{"formula": "Sn3AsTe2", "sg": "#12", "xc": "r²SCAN", "average volume per atom [Å^3/atom]": 29.1}
{"formula": "Mg2AgPd3Zn2", "sg": "Fmmm", "xc": "r²SCAN", "remark": "doubtful: it relaxed to a cell whose proportions differ from the given one's by over 8%", "average volume per atom [Å^3/atom]": 15.1}
{"formula": "In5N3P2", "sg": "#160", "xc": "r²SCAN", "average volume per atom [Å^3/atom]": 19.3}
{"formula": "CdHgZn2Se4", "sg": "#6", "xc": "GAM", "average volume per atom [Å^3/atom]": 28.5}
{"formula": "Zr8Ga4B3C", "sg": "R-3m", "xc": "r²SCAN", "average volume per atom [Å^3/atom]": 17.5}
{"formula": "RhAu8", "sg": "I4/mmm", "xc": "PET-OMat-S (machine-learned potential)", "average volume per atom [Å^3/atom]": 17.5}
{"formula": "SrBF5", "sg": "#38", "xc": "PBEsol", "average volume per atom [Å^3/atom]": 12.3}
{"formula": "Cs2NbCl4I2", "sg": "#139", "xc": "r²SCAN", "average volume per atom [Å^3/atom]": 35.9}